iridium germanide IrGe4 in P3_121, Re_{Ir}, 1 out of 6
functional: rev-vdW-DF2
remark: doubtful: it includes the strain energy of another functional's geometry
substitution energy: 1.64 eV